theta-alumina, Ga–vacancy defect pair (Ga_Al–V_Al), charge -2, spin 1/2, on the Al site with 4 O at a mean 1.77 Å and the Al site with 4 O at a mean 1.77 Å, about C1 symmetry, nucleus: Al with 6 O at 1.84 to 1.97 Å, part of the defect, 3.54 Å from the atom with the most spin
functional: PBEsol on HSE06 geometries
quadrupole coupling constant C_Q(²⁷Al): 5.58 MHz
spin-up minus spin-down electron count in the atom's Voronoi cell: 0.000 electrons

w-aluminum nitride, Hf–S defect pair (Hf_Al–S_N), charge +1, spin 1/2, about Cs symmetry, nucleus: Al with 3 N at 1.85 to 1.86 Å and 1 S at 2.21 Å, 3.75 Å from the atom with the most spin, mean of 2 alike
functional: PBEsol on HSE06 geometries
quadrupole coupling constant C_Q(²⁷Al): 11.9 MHz
spin-up minus spin-down electron count in the atom's Voronoi cell: 0.009 electrons